Simulation summary

[DFT-PBEsol] Ni6Zn2C (Fm-3m), (111) surface, 16.6 Å film: density of states within about 0.2 eV of the Fermi energy = 0.459 states/eV per atom